DFT results

* Ni10Co13B6 [#225]: r2SCAN density 8.45 g/cm³, energy above competing phases 58 meV/atom, cohesive energy 5.11 eV/atom, states at Fermi level 0.95 per eV per atom
* AgCs [#216]: PBE density 2.51 g/cm³, energy above competing phases 181 meV/atom, cohesive energy 1.44 eV/atom
* CoPa2Sb4 [#115]: r2SCAN+rVV10 density 10.04 g/cm³, cohesive energy 4.88 eV/atom, states at Fermi level 0.324 per eV per atom
* LuTlCsF5 [#20]: PBE density 6.10 g/cm³, energy above competing phases 21 meV/atom, cohesive energy 4.73 eV/atom
* CdI2-type PtO2: r2SCAN+rVV10 density 11.10 g/cm³, energy above competing phases 69 meV/atom, cohesive energy 4.54 eV/atom [measured: density = 10.2 g/cm³]
* CrCs2O3 [#63]: r2SCAN+U density 4.52 g/cm³
* Hf3Se2S4 [#12]: r2SCAN+rVV10 density 6.46 g/cm³, energy above competing phases 2 meV/atom, cohesive energy 5.91 eV/atom
* GaGdTeO6 [#163]: PBE density 6.42 g/cm³, energy above competing phases -32 meV/atom, cohesive energy 5.03 eV/atom
* ReCeBa2O6 [#12]: r2SCAN+U density 7.56 g/cm³, energy above competing phases 2 meV/atom
* FeCuO3 [#44]: r2SCAN density 5.07 g/cm³, energy above competing phases 429 meV/atom, cohesive energy 4.14 eV/atom, states at Fermi level 0.27 per eV per atom
* RhLiO2 [#227]: PBE density 5.99 g/cm³, energy above competing phases 19 meV/atom, cohesive energy 4.60 eV/atom
* BiSrSb [#11]: r2SCAN density 6.85 g/cm³, energy above competing phases 36 meV/atom, cohesive energy 2.95 eV/atom, states at Fermi level 0.13 per eV per atom
* ScY3O6 [#148]: PBE density 4.73 g/cm³, energy above competing phases -4 meV/atom, cohesive energy 7.12 eV/atom
* CaSiO3 [#140]: PBE density 4.11 g/cm³, energy above competing phases 242 meV/atom, cohesive energy 5.94 eV/atom [measured: CaSiO3 (phase not stated): density = 2905 kg/m³]
* CuAsSe [Cmc21]: r2SCAN+rVV10 density 5.69 g/cm³, energy above competing phases 69 meV/atom, cohesive energy 3.39 eV/atom [measured: CuAsSe (Pbcn): density = 5.5 g/cm³ (single crystal, measured density)]
* MgSr2Ge2O7 [#113]: r2SCAN density 4.26 g/cm³, energy above competing phases -10 meV/atom, cohesive energy 5.33 eV/atom